| formula | space group | case | functional | remark | result |
|---|---|---|---|---|---|
| bare rutile SnO2(110) | - | ligand transfer O* + TiF4 → O-TiF3* + F*, which hands F to a top Sn atom (originally bonded to 5 O), 1.29 nm² cell | r2SCAN+rVV10 | not checked against measurements; a higher saddle may lie on the way; sensitive to the slab's thickness; the saddle may be that of another motion | barrier height measured from the adsorbed state 0.35 eV; transition-state energy relative to the separated reactants -1.86 eV; reverse barrier 0.29 eV; overall activation energy, taken as the largest climb from any state to a later one 0.35 eV |
| (2×1)-reconstructed Si(100) surface with one Si–NH<sub>2</sub> and one Si–H per dimer, all Si–NH<sub>2</sub> on the same side of the row | - | surface Si atom (bonded to N and Si, and to 2 O of the adsorbate; 0.9 Å below the adsorbate-free surface's top heavy atom) beside reacted RuO4 (split into ORu (on Si) and 3 × O (on Si)), θ = 0.85 nm⁻² | PBEsol ΔSCF on r2SCAN+rVV10 geometries | its lab check passed, but had no case like this; other products may be lower | binding energy E<sub>b</sub> of the silicon 2p3/2 level with respect to the vacuum level of the surface without adsorbates (calibrated to one measured line) 105.37 eV; Si 2p3/2 binding energy shift relative to the substrate peak 1.98 eV |
| the reaction HCOOH* → CHOH* + O* on Ir(111) precovered with 1.9 hfac per nm² | - | 1.61 nm² cell, hfac: hexafluoroacetylacetonate | harmonic transition-state theory on rev-vdW-DF2 | this method missed its lab check on clean surfaces' barriers; any barrier to entering the layer is left out | log10 of the reactive sticking probability at 300 °C, assuming no blocking by the layer -6.8 |
| (0001)-oriented wurtzite Al<sub>0.67</sub>Sc<sub>0.33</sub>N between shorted (110)-oriented tungsten electrodes | - | 8 cation planes thick, ordered alloy with zigzag chains of the rarer cation, bcc W strained to fit the film, abrupt single-domain model, polarized from bottom to top, with one N moved from the film's outermost layer into the electrode at the top interface, one per 83 Å², neutral cell | r2SCAN+rVV10 | not checked against measurements | energy change on moving that nitrogen atom into the electrode 2.53 eV; net electrons gained by the bottom electrode's host atoms from the defect (QTAIM) 0.02; excess Bader electron count due to the defect, summed over the top electrode's own atoms -1.17; Bader charge of the displaced N -1.45 e; distance the moved N sits past the electrode's first metal plane 0.92 angstrom |
| initially bare cubic TaN(100), then modified (added F: 10.4 per nm²) | - | recoil ejection of F from the surface, PKA: outermost F with 1 F–Ta bond to the surface, direction: outward normal, cell: 0.77 nm², temperature: 0 K | DFT-r2SCAN | - | F–Ta bond length to the surface before the recoil 1.87 angstrom; net Bader charge of the kicked fluorine atom prior to recoil -0.60 e; mean Bader charge on the bonded Ta neighbors before the kick 2.37 e |
| layered hexagonal AlN co-doped with 8.33 cat% In and 8.33 cat% La, held flat | - | σ = 0, single SQS configuration, Al<sub>40</sub>In<sub>4</sub>La<sub>4</sub>N<sub>48</sub> | HSE06 on r2SCAN+rVV10 geometries | this method missed its lab check | calculated energy gap (counting any defect levels) 3.24 eV |
| zinc-blende GaP | F-43m | As on Ga's site, in its lowest form at each charge | DFT-HSE06 | the same atoms are lower as another defect; not checked against measurements | Fermi level above E<sub>V</sub> at which the stable charge state changes between +2 and +1, for a hydrostatic volume change of -1.5% 0.793 eV; Fermi level above E<sub>V</sub> at which the stable charge state changes between +2 and +1, for a hydrostatic volume change of +1.5% 0.761 eV; (+2/+1) charge transition level above the VBM at -2% biaxial strain in the (001) plane 0.712 eV; (+2/+1) charge transition level above the VBM at +2% biaxial strain in the (001) plane 0.609 eV; ε(+2/+1) − E<sub>VBM</sub> under [110] uniaxial stress at -1% strain 0.717 eV; ε(+2/+1) − E<sub>VBM</sub> under [110] uniaxial stress at +1% strain 0.729 eV |
| carbon | Fd-3m | F interstitial defect (F<sub>i</sub>), charge-neutral, 1 unpaired spin | r2SCAN + T-matrix | not checked against measurements; leaves out scattering by the defect's spin or reorientation; rough, as an atom is too loosely held to be harmonic | lowest resonance frequency in phonon scattering from the phase shifts, including broad resonances 2.9 THz |
| bixbyite In2O3 | Ia-3 | Cd on In's site, charge +1, spin 1, on the In site with 6 O at a mean 2.19 Å, about C2 symmetry, nucleus: In with 6 O at 2.13 to 2.22 Å, 4.33 Å from the atom with the most spin, mean of 2 alike | DFT-HSE06 | a lower, rearranged state exists; the isotropic part lacks core polarization | smallest-magnitude principal component of the indium-115 hyperfine interaction -23.3 MHz; intermediate-magnitude principal value of the ¹¹⁵In hyperfine tensor -24.8 MHz; ¹¹⁵In hyperfine A-tensor eigenvalue with the largest absolute value -25.1 MHz |
| bare Ta(110) | - | reaction TiCl3* → TiCl2* + Cl* (further dissociation; following TiCl4 → TiCl3* + Cl*; the grafted Ti is bonded to four Ta of the surface), 1.23 nm² cell | r2SCAN+rVV10 | - | transition-state interatomic distance of the Ti–Cl bond broken in the reaction 2.59 angstrom; lower bound on the imaginary frequency of the transition state 34 1/cm |
| reaction of BBrI<sub>2</sub> with HI to form BI<sub>3</sub> and HBr in the gas phase | - | - | r2SCAN-D4//ωB97X-D3(BJ) | - | enthalpy change of the reaction at 298 K 14.6 kJ/mol |
| NiAl(110) slab with one Pd atom substituted at the Ni site 4.2 Å below its Al/Ni-terminated surface | - | - | r2SCAN+rVV10 on rescaled rev-vdW-DF2 geometries | the same calculation in rev-vdW-DF2 missed its lab check on pure metals | ΔE for host + Pd(s) → host with Pd replacing one Ni + Ni(s, ferromagnetic) -0.16 eV |
| bare hexagonal La2O3(0001) | - | etch step CH2F2(g) → CH2F (on 1 La and 1 O) + F (on 3 La), with the surface's La-O formed (CH2F2 breaking its C-F bond), 1.20 nm² cell | RPBE//r2SCAN+rVV10 | not checked against measurements; a lower path may exist | barrier height ΔE‡ above the adsorbed pre-reaction complex 2.02 eV; transition-state energy relative to the separated reactants 2.13 eV; reverse barrier 3.18 eV; effective barrier (largest energy rise from an earlier to a later state along the pathway) 2.13 eV |
| a-InGaZnO (In:Ga:Zn = 1:1:4) | - | In atom (with a share of the trapped electrons; neighbours O at 2.06, 2.09 and 2.13 Å; nearest metal Zn at 2.76 Å; 1.78 Å from the defect) at an O vacancy (charge 0; the missing O was bonded to 1 In and 2 Zn; nearest metals Zn at 1.6 Å, Zn at 1.7 Å, In at 1.8 Å, Zn at 2.8 Å and In at 3.0 Å) | DFT-r2SCAN | such values missed their lab check, which had only other elements; a learned potential made the glass; the sign means little, as η is near 1 | C_Q (e²qQ/h) of ¹¹⁵In -151 MHz; η (EFG) 0.98 |
| cubic gallium arsenide | - | Mg–Si defect pair (MgGa–SiGa), minimum-energy configuration at every charge state | DFT-HSE06 | - | algebraically smallest eigenvalue of P<sub>ij</sub>, the elastic dipole tensor, in the 0 charge state (positive if the crystal expands) 1.0 eV; second-largest principal component of the elastic dipole tensor for charge state 0 (positive if the defect expands the lattice) 1.4 eV; largest eigenvalue of the defect force-dipole tensor at charge 0 (positive when the defect expands the lattice) 1.8 eV |
| α-gallium nitride | - | In–Mg defect pair (InGa–MgGa), charge -1, Cs symmetry, local vibrational mode: the highest of 3, in a phonon gap | DFT-r2SCAN | its lab check passed, but had no case like this | ²⁴Mg → ²⁶Mg isotope shift of the harmonic frequency (defect Mg atom substituted) -5.7 1/cm |
| α-cristobalite SiO<sub>2</sub>(101) with a single-silanol surface concentration of 4.9 × 10¹⁴ cm⁻² | - | reaction Ta-O-H* + InMe3 → Ta-O-InMe2* + CH4 (next cycle's ligand exchange; following O-H* + TaCl5 → O-TaCl4* + HCl and then O-TaCl4* + H2O → O-TaCl3(OH)* + HCl and then O-TaCl3(OH)* + H2O → O-TaCl2(OH)2* + HCl and then O-TaCl2(OH)2* + H2O → O-TaCl(OH)3* + HCl and then O-TaCl(OH)3* + H2O → O-Ta(OH)4* + HCl; the grafted Ta is bonded to one O and one OH of the surface), calculated in a cell of 1.63 square nanometers | r2SCAN+rVV10 | - | E<sub>HOMO</sub> (slab, vs. vacuum, before reaction) -7.53 eV; vacuum-referenced LUMO level of the slab prior to the reaction -1.79 eV; highest occupied level of the slab relative to the vacuum level after the reaction and removal of any gaseous product -6.52 eV; lowest unoccupied eigenvalue of the final-state slab (E<sub>vac</sub> = 0, any gas-phase product removed) -1.64 eV |
| monoclinic HfO2(001) on amorphous SiO2 | - | O atom (bonded to 3 Hf at 2.02 to 2.09 Å; 2.5 Å from the defect's centre; 3.3 Å into the monoclinic HfO2 from the interface) at an O vacancy (charge -1; spin moment 1 μB; 2.5 Å into the monoclinic HfO2 from the interface) in a stack | HSE06 ΔSCF | atoms' shifts narrowly missed their lab check; one small model of the interface; the mean of any spin-split line | O 1s chemical shift relative to the same atom in the absence of the defect -0.34 eV |
| zirconium | P6<sub>3</sub>/mmc | Ir impurity | RPBE on r2SCAN geometries | the same calculation in r2SCAN missed its lab check on differences between solutes | equilibrium activation energy for diffusion by the vacancy mechanism, relative to its most stable site 2.72 eV |
| reaction Ru(hfac)2(CO)2* → Ru(hfac)2(CO)* + CO* on Ru(0001) precovered with 13.2 Al per nm² | - | 1.59 nm² cell, hfac: hexafluoroacetylacetonate | r2SCAN+rVV10//rev-vdW-DF2 | the same calculation in rev-vdW-DF2 missed its lab check on clean surfaces' barriers; the surface itself rearranges; the search may have missed a lower arrangement of the layer; it binds differently on the clean surface | coverage-induced shift of the transition-state energy from its clean-surface value, both relative to the gas phase 0.89 eV |
| zinc-blende indium phosphide | - | P-on-In antisite (PIn), charge +1, spin 1/2, about C3v symmetry, nucleus: In with 4 P at 2.55 to 2.57 Å, 2.57 Å from the atom with the most spin, mean of 3 alike | DFT-HSE06 | its structure isn't quite that of the measured centre; rough, as it's sensitive to the k-mesh; the isotropic part lacks core polarization | smallest-magnitude principal component of the indium-115 hyperfine interaction 5.79 MHz; intermediate-magnitude principal value of the ¹¹⁵In hyperfine tensor -8.70 MHz; ¹¹⁵In hyperfine A-tensor eigenvalue with the largest absolute value -12.3 MHz |
| NiSi2 | Fm-3m | Be on Si's site | DFT-r2SCAN | not checked against measurements | solution energy of Be relative to bulk Be and bulk Si -0.78 eV |
| (benzene)(1,3-cyclohexadiene)ruthenium adsorbed on bare W(110) | - | molecular adsorbate, areal density 0.88 nm⁻² | r2SCAN+rVV10 | partly dissociated, with a bond stretched by over 18% | E<sub>def</sub>(surface) 0.49 eV; E(adsorbate in adsorbed geometry) − E(relaxed free adsorbate) 8.85 eV; adsorbate-slab interaction energy, excluding deformation energies -15.19 eV |
| non-polar orthorhombic HfO<sub>2</sub> (space group Pbcn) co-doped with 3.12 cat.% Ca and 6.25 cat.% Nb | - | σ = 0, single SQS configuration, Hf<sub>29</sub>Nb<sub>2</sub>CaO<sub>64</sub> | r2SCAN+rVV10 | not checked against measurements | energy above the polar orthorhombic phase (Pca2_1) 64.1 meV per formula unit |
| the reaction SiH3N(CH3)2* → N(CH3)2* + SiH3* on Si-terminated Mo3Si(110) precovered with 17.7 Mo per nm² | - | 1.35 nm² cell | r2SCAN+rVV10//rev-vdW-DF2 | the same calculation in rev-vdW-DF2 missed its lab check on clean surfaces' barriers; further bonds break past the saddle | apparent activation barrier, referenced to the gas-phase reactant -3.72 eV; coverage-induced shift of the transition-state energy from its clean-surface value, both relative to the gas phase -2.92 eV |
| alpha-Al2O3 | R-3c | interstitial N, charge +3, no free-carrier scattering, 1e20 defects/cm³, averaged over directions | r2SCAN + T-matrix and Boltzmann transport | this method missed its lab check on dopants that give free carriers; the defect's scattering is probably a little low | lattice thermal conductivity κ<sub>L</sub> at room temperature for a boundary mean free path of 20 nm 9.92 W/m·K; lattice thermal conductivity κ<sub>L</sub> at room temperature for a boundary mean free path of 100 nm 15.5 W/m·K; lattice thermal conductivity κ<sub>L</sub> at room temperature for a boundary mean free path of 1000 nm 23.1 W/m·K |
| the gas-phase dissociative electron attachment e⁻ + NbBr5 → NbBr4⁻ + Br | - | - | CCSD(T)//ωB97X-D3(BJ) | not checked against measurements; a large triples correction | thermochemical threshold E<sub>th</sub>(0 K) -0.63 eV |
| Zn monomer at a B step, the kind with triangular microfacets, on Zn(0001) | - | - | transition-state theory on PBEsol with r2SCAN+rVV10's prefactor | the same calculation in r2SCAN+rVV10 missed its lab check on barriers; only a scale, as the barrier is under 3 kT | rate constant k(25 °C) per path for descent of the step by hopping 5.5e+11 s⁻¹; rate constant k(100 °C) per path for descent of the step by hopping 5.9e+11 s⁻¹; rate constant k(250 °C) per path for descent of the step by hopping 6.5e+11 s⁻¹; rate constant k(400 °C) per path for descent of the step by hopping 6.8e+11 s⁻¹ |
| ferroelectric Pca2_1 Hf<sub>0.5</sub>Zr<sub>0.5</sub>O<sub>2</sub>(001) film sandwiched between W(110) electrodes under short-circuit conditions | - | 8 cation planes thick, ordered alloy, bcc W strained to fit the film, abrupt single-domain model, polarization relative to cubic fluorite, Pt replacing the metal in the top electrode's first plane, P pointing away from the top interface | LDA on r2SCAN+rVV10 geometries | not checked against measurements; an electrode reconstructed | ΔΦ<sub>B</sub>,n,top relative to the unmodified interface 0.67 eV |
| gas-phase ligand exchange Pt(acac)2 + AlI3 → Pt(acac)I + Al(acac)I2 | - | acac: acetylacetonate | r2SCAN-D4//ωB97X-D3(BJ) | not checked against measurements | enthalpy change of the reaction at 298 K -41.5 kJ/mol |
| molybdenum | Im-3m | periodically ordered alloy containing 1 Li_Mo per 16 Mo lattice sites, Mo<sub>15</sub>Li cell in Pm-3m, no net charge, uniaxial-stress tension in [100], other stress components zero | DFT-r2SCAN | - | lateral strain ε<sub>lat</sub> parallel to [010] at 1% axial extension -0.3 %; lateral strain ε<sub>lat</sub> parallel to [010] at 2.5% axial extension -0.6 %; lateral strain ε<sub>lat</sub> parallel to [010] at 5% axial extension -1.3 %; lateral strain ε<sub>lat</sub> parallel to [010] at 7.5% axial extension -1.9 %; lateral strain ε<sub>lat</sub> parallel to [010] at 10% axial extension -2.6 %; lateral strain ε<sub>lat</sub> parallel to [010] at 12.5% axial extension -3.3 % |
| B1-phase AlN with Zn occupying 25% and Ge occupying 25% of cation sites | - | σ = 0, single SQS configuration, Al<sub>24</sub>Zn<sub>12</sub>Ge<sub>12</sub>N<sub>48</sub> | DFT-r2SCAN | the same calculation in r2SCAN+rVV10 missed its lab check | relative energy (wurtzite phase = 0) 603.0 meV per formula unit |